| Formula | Case | Theory | Remark | Thermochemical threshold energy at 0 K [eV] |
|---|---|---|---|---|
| gas-phase ion-pair formation e⁻ + BHMeCl → BHCl⁺ + CH3⁻ + e⁻ | - | PBE0-D3(BJ)//ωB97X-D3(BJ) | not checked against measurements | 12.19 |
| dissociative electron ionisation of an isolated MoO$_2$FCl molecule giving neutral MoOFCl, O⁺ and 2 outgoing electrons | - | r2SCAN-D4//ωB97X-D3(BJ) | not checked against measurements | 20.21 |
| LaI$_2$⁻ + OH channel of dissociative attachment to LaI$_2$(OH) in the gas phase | - | PBE0-D3(BJ)//ωB97X-D3(BJ) | not checked against measurements | 3.93 |
| dissociative ionization of gas-phase BCl(NH$_3$) by electron impact to give B(NH$_3$)⁺ + Cl + 2e⁻ | - | CCSD(T)//ωB97X-D3(BJ) | not checked against measurements | 10.68 |
| CuF + H⁻ channel of DEA to gaseous CuHF | - | CCSD(T)//ωB97X-D3(BJ) | not checked against measurements | 1.09 |
| the gas-phase dissociative electron attachment e⁻ + CrOF3 → CrOF2 + F⁻ | - | ωB97M-V//ωB97X-D3(BJ) | not checked against measurements | 0.07 |
| gas-phase dissociative electron attachment e⁻ + SiMe3Et → SiMe2Et⁻ + CH3 | - | ωB97M-V//ωB97X-D3(BJ) | not checked against measurements | 3.05 |
| gas-phase dissociative ionization e⁻ + BBr3(PMe3) → BBr2(PMe3) + Br⁺ + 2 e⁻ | - | ωB97M-V//ωB97X-D3(BJ) | not checked against measurements | 15.62 |
| the gas-phase ion-pair formation e⁻ + SeHPh → SePh⁺ + H⁻ + e⁻ | - | CCSD(T)//ωB97X-D3(BJ) | not checked against measurements | 10.66 |
| dissociative electron ionisation of an isolated InFCl$_2$ molecule giving neutral InFCl, Cl⁺ and 2 outgoing electrons | - | ωB97M-V//ωB97X-D3(BJ) | not checked against measurements | 16.64 |
| gas-phase dissociative electron attachment e⁻ + AuMe → Au + CH3⁻ | - | ωB97M-V//ωB97X-D3(BJ) | not checked against measurements | 2.46 |
| dissociative electron capture by gaseous CHFI$_2$ to give CHFI⁻ and atomic iodine | - | CCSD(T)//ωB97X-D3(BJ) | not checked against measurements | 0.48 |
| the gas-phase dissociative ionization e⁻ + Ni(CO)3(N2) → Ni(CO)2(N2)⁺ + CO + 2 e⁻ | - | r2SCAN-D4//ωB97X-D3(BJ) | not checked against measurements; the double hybrid and the other functionals disagree | 9.75 |
| gas-phase dissociative electron attachment e⁻ + InMe(NMe2) → In(NMe2)⁻ + CH3 | - | PBE0-D3(BJ)//ωB97X-D3(BJ) | not checked against measurements | 0.58 |
| gas-phase dissociative electron attachment e⁻ + ZnCl(acac) → ZnCl⁻ + acac | acac: acetylacetonato | B2GP-PLYP-D3(BJ)//ωB97X-D3(BJ) | not checked against measurements | 2.16 |
| gas-phase dissociative ionization e⁻ + Si(OH)3(OMe) → Si(OH)2(OMe)⁺ + OH + 2 e⁻ | - | CCSD(T)//ωB97X-D3(BJ) | not checked against measurements | 12.38 |